formula & symmetry & case & method & remark & theoretical band gap [eV] & measured \\
\hline
indium orthoniobate & Pban, No. 50 & - & DFT-PBEsol & - & 1.88 & - \\
YIn2N3 & P-3m1, No. 164 & - & DFT (LDA) & - & 0.72 & - \\
NaCsGeF6 & F-43m & on the lattice of NaTlGeF6 & DFT-PBEsol & - & 6.05 & - \\
ZrTiS4 & P-3m1 & - & PBE+D3(BJ) & doubtful: the gap is so narrow that the bands may be crossed or inverted & 0.06 & - \\
GaB5N4As2 & P3m1, No. 156 & 4 GPa & DFT-r2SCAN & - & 0.00 & - \\
MgCo6Ga6 & P6/mmm, No. 191 & - & DFT-PBE & - & 0.00 & - \\
rock salt stannous selenide & - & uniaxial strain ∥ [001]: -0.75% & DFT (LDA) & - & 0.00 & unstrained SnSe (orthorhombic distorted rocksalt): band gap = 0.9 eV \\
Ba2Mn3As2O2 & I-4m2, No. 119 & uniaxial strain ∥ [110]: -1% & DFT-HSE06 & - & 0.00 & - \\
LaCu2 & P6/mmm & - & SCAN & - & 0.00 & - \\
Hf2SSe2Te & P3m1 & +1.12% shear strain between [11-20] and [0001] & DFT-PBE & - & 0.00 & - \\
GaY3N4 & Pm & - & DFT-PBEsol & - & 1.15 & - \\
SiGe2N4 & P21/m, No. 11 & biaxially strained by +3% in the (010) plane, cell otherwise fixed & HSE06@PBE & - & 3.60 & - \\
Pb2GaNbO6 & P4/mmm, No. 123 & - & HSE06@PBE & - & 2.85 & - \\
InAl3N4 & Cm & +0.5% uniaxial strain along [001] & HSE06@PBE & - & 3.46 & - \\
NaTiSSe & Pmm2, No. 25 & - & DFT-PBEsol & - & 0.00 & - \\
RbGeI3 & Pm-3m & - & DFT-PBEsol & - & 0.23 & - \\